DFT results

Q: What does r2SCAN meta-GGA give for rhombohedral Al2Ga2B3As7 (R3m) (on the lattice of Ga2Al2B3P7)?
A: The average distance from each atom to its closest neighbor is 2.151 angstrom and the mean radius of the first coordination shell around the arsenic site is 2.204 angstrom.

Q: What does HSE06 hybrid DFT give for rutile tin dioxide (+3% biaxial strain in the (100) plane, other dimensions held)?
A: The average distance from each atom to its closest neighbor is 2.101 angstrom, the minimum distance from Sn to its nearest neighbors is 2.101 angstrom and the longest Sn–X distance (X = first-shell neighbor) is 2.102 angstrom.

Q: What does DFT (PBEsol) give for monoclinic Sb5BP6 (C2/m) (on the lattice of In5BP6)?
A: The average distance from each atom to its closest neighbor is 2.439 angstrom and the mean radius of the first coordination shell around the antimony site is 2.745 angstrom.

Task: estimate the r2SCAN meta-GGA result for BaSr2RuSb2O6 (P3m1) (+3% biaxial strain in the (0001) plane, other dimensions held).
Answer: average distance from each atom to its closest neighbor 2.225 angstrom, minimum distance from Sb to its nearest neighbors 2.038 angstrom and longest Sb–X distance (X = first-shell neighbor) 2.063 angstrom

Task: estimate the r2SCAN meta-GGA result for rhombohedral InAlS2 (R-3m) (on the lattice of ScInS2).
Answer: average distance from each atom to its closest neighbor 2.704 angstrom and Al-site bond length averaged over the 6 nearest neighbours 2.516 angstrom

Q: What does r2SCAN meta-GGA give for rhombohedral Cd7S2Se2Te3 (R3m) (on the lattice of Hg7S2Se2Te3)?
A: The average distance from each atom to its closest neighbor is 2.675 angstrom and the Cd-site bond length averaged over the 4 nearest neighbours is 2.728 angstrom.

Task: estimate the HSE06 hybrid DFT result for Na2AgPS4 (I-4) (on the lattice of Na2AgAsS4).
Answer: average distance from each atom to its closest neighbor 2.347 angstrom and P-site bond length averaged over the 4 nearest neighbours 2.050 angstrom

Task: estimate the r2SCAN meta-GGA result for orthorhombic GeSc2S2Te2 (Imm2) (+1.5% uniaxial strain along [010], other dimensions held).
Answer: average distance from each atom to its closest neighbor 2.576 angstrom, minimum distance from Sc to its nearest neighbors 2.513 angstrom and longest Sc–X distance (X = first-shell neighbor) 2.970 angstrom